compound & space group & system & method & electron effective mass m* [m0] \\
\hline
In$_{6}$TeS$_{2}$Se$_{3}$ & No. 8 & 2D slab, thickness of 2 layers & HISS & 0.19 \\